Simulation summary

- In2SiS3 (space group P-1), (100) surface, ending in In over S, from the bulk band edges: r2SCAN+rVV10 ionization potential 4.90 eV
- (011̄2) Ba₂CaC₆O₆N₆ surface (space group R3̄), O (out of BaO) termination above Ba (out of BaO) and C, from the bulk band edges: DFT-HSE06 ionization potential 7.17 eV
- (111̄) ZnGa₂VO₆ surface (space group C2/c), ZnO termination above Ga, from the bulk band edges: DFT-HSE06 ionization potential 7.37 eV
- (101) MgZnZrO₄ surface (space group Imma), a half layer of Mg termination above Zn, from the bulk band edges: DFT-r2SCAN ionization potential 5.06 eV
- (110) BaMg₂Ti₂O₇ surface (space group Imm2), a half layer of Ba termination above O, from the bulk band edges: DFT-HSE06 ionization potential 5.21 eV
- (102) ZnBeSi₂N₄ surface (space group I4̄), ZnBeSi₂N₃ termination above N, from the bulk band edges: DFT-r2SCAN ionization potential 6.60 eV
- (111) Mg₃MnO₂(BO₃)₂ surface (space group C2/m), O termination above a half layer of Mg₂B₂, O, O, O and MgMn, from the bulk band edges: DFT-HSE06 ionization potential 7.75 eV
- (103) GeSb₄S₇ surface (space group P2₁/m), S termination above S, a half layer of Ge₂S₂, Sb, Sb, S, Sb and S, from the bulk band edges: DFT-HSE06 ionization potential 5.82 eV
- (001) CuNb₁₃O₃₃ surface (space group C2/m), a half layer of NbO termination above O, from the bulk band edges: DFT-r2SCAN ionization potential 6.75 eV
- K2Fe(SO4)F3 (space group Pbcn), (010) surface, ending in 2 O over S, 2 O, 2 K, F and 2 F, from the bulk band edges: r2SCAN+U ionization potential 7.93 eV
- (101̄) α-bismuth oxide surface (space group P2₁/c), Bi (out of BiO) termination above O (out of BiO) and Bi, from the bulk band edges: DFT-r2SCAN ionization potential 4.95 eV
- (001) Mg₇NiO₈ surface (space group P4/mmm), MgNiO₂ termination above Mg₂O₂, from the bulk band edges: DFT-HSE06 ionization potential 5.98 eV
- La2Mo3O12 (space group C2/c), (010) surface, ending in 4 O over 2 O, from the bulk band edges: DFT-r2SCAN ionization potential 7.71 eV
- MoO3 (space group Pc), (010) surface, ending in O over MoO, from the bulk band edges: DFT-r2SCAN ionization potential 8.72 eV [observed: MoO3 (Pnma): ionisation energy = 9.5 eV]
- (010) HgP₂ surface (space group Pna2₁), P termination above Hg, from the bulk band edges: DFT-HSE06 ionization potential 5.32 eV
- (101̄0) Sr₅As₃H surface (space group P6₃/mcm), As termination above Sr, from the bulk band edges: r2SCAN+rVV10 ionization potential 4.01 eV
- (111) half-Heusler YNiSb surface, Y termination above Ni, from the bulk band edges: DFT-r2SCAN ionization potential 3.07 eV
- (112̄) KCu₂H₃Se₂O₁₀ surface (space group C2/m), a half layer of O termination above HO (out of HO₂), CuHSeO₂ (out of KCuHSe₂O₂), HO (out of HO₂), a half layer of O and Cu, from the bulk band edges: DFT-HSE06 ionization potential 8.90 eV
- Li₃As (lithium arsenide) (space group P6₃/mmc), (101̄1) face, Li termination above 2 Li, from the bulk band edges: DFT-r2SCAN ionization potential 3.04 eV
- (102) Cd₂OSe surface (space group I4̄2d), Cd termination above Cd₂O₂Se₂, from the bulk band edges: DFT-r2SCAN ionization potential 5.80 eV
- AgP15 (space group P-1), (1-10) surface, ending in P over 2 P, 2 P, P and P, from the bulk band edges: r2SCAN+rVV10 ionization potential 5.50 eV
- (011̄2) Rb₂Nb₆VCl₁₈ surface (space group R3̄), Rb termination above Cl, from the bulk band edges: DFT-HSE06 ionization potential 4.60 eV
- (010) ordered Cd₀.₂Zn₀.₈Te₀.₈Se₀.₂ surface (space group Imm2), Zn termination above Te, Te, Zn and CdSe, from the bulk band edges: r2SCAN+rVV10 ionization potential 5.38 eV
- (011) Na₂MnGeO₄ surface (space group Pc), a half layer of Na termination above Na and O, from the bulk band edges: DFT-HSE06 ionization potential 4.79 eV